Within DFT (LDA), the 4-formula-unit SrTiO3 perovskite supercell with 1 Zr substituted for Ti ((001)-oriented film, in-plane lattice parameters fixed to those of SrRuO3, space group P1) (remark: not checked against measurements; functionals give different space groups; for one orientation of the dopants) is found to have a computed band gap of 2.11 eV. Within HSE06 on r2SCAN+rVV10 geometries, Pca2₁ Hf0.5Zr0.5O2 with 25% Ce on the cation sites (zero external stress, single Hf12Zr12Ce8O64 SQS cell, concerted ferroelectric switching via tetragonal geometry) is found to have a computed band gap (at the transition state) of 3.83 eV. the 180° domain wall on (010) in polar orthorhombic (Pca21) HfO2 (with the tetragonal pattern reversed and the polar layers in register, which is locally Pbca) was studied in r2SCAN+rVV10 (remark: not checked against measurements), where its computed band gap (of a single domain, on the supercell's k-mesh) equals 4.98 eV, its computed band gap (with the walls, on the supercell's k-mesh) equals 4.89 eV, its E_VBM − E_VBM(single domain) equals -0.01 eV and its ΔE_c relative to a single domain equals -0.10 eV. Within HSE06 on r2SCAN+rVV10 geometries, an antiparallel bilayer of HfSe2 in AbC AcB stacking (at -4% biaxial strain, sites lettered from the bottom, anions in capitals) (remark: not checked against measurements) is found to have a computed band gap of 0.56 eV. Within HSE06 on r2SCAN+rVV10 geometries, tetragonal ZrO2 (P42/nmc) with cation sites 6.25% occupied by Al and O sites 1.56% vacant for compensation and 3.12% vacant uncompensated (zero stress, one Zr30Al2O61 special quasirandom structure (SQS)) (remark: not checked against measurements) is found to have a computed band gap (counting any defect levels) of 2.02 eV. Within HSE06 on r2SCAN+rVV10 geometries, B3-type AlN with cation-site occupancies of 12.5% Zn and 12.5% Hf (zero stress, one Al36Zn6Hf6N48 special quasirandom structure (SQS)) (remark: this method missed its lab check) is found to have a computed band gap (counting any defect levels) of 3.13 eV. a 4-layer stack of BN in Ab Bc Ab Ba stacking (sites lettered from the bottom, anions in capitals) was studied in r2SCAN+rVV10 (remark: not checked against measurements), where its computed band gap equals 4.93 eV. polar orthorhombic (Pca21) ZrO2 with Gd on 6.25% of the cation sites and compensating vacancies on 1.56% of the O sites ((111) film at -2% biaxial strain, one quasi-random Zr30Gd2O63 cell) was studied in r2SCAN+rVV10 (remark: not checked against measurements; the polar phase is strongly distorted; 4f levels left out), where its computed band gap (counting any defect levels) equals 4.22 eV.